First-principles data

crystal; symmetry; method; remark; result
MgCu2GeTe4; I-42m, no. 121; N12; doubtful: the gap is so narrow that the bands may be inverted; harmonic mean of the directional hole effective masses 0.101 m₀
Mg2Cd3S3Te2; R3m, no. 160; DFT-r2SCAN; -; harmonic mean of the directional hole effective masses 0.366 m₀
CdZn3S2Se2; Amm2, no. 38; DFT (LDA); -; "harmonic mean of the directional hole effective masses 0.295 m₀; shear modulus (VRH average) 27.51 GPa; Hill Young's modulus E_H 73.36 GPa; ν_VRH 0.333; longitudinal sound speed in the polycrystalline material 4.627 km s⁻¹; polycrystalline transverse sound velocity 2.315 km s⁻¹"
Cd2MnCl6; P-31m, no. 162; rVV10; doubtful; harmonic mean of the directional hole effective masses 1.734 m₀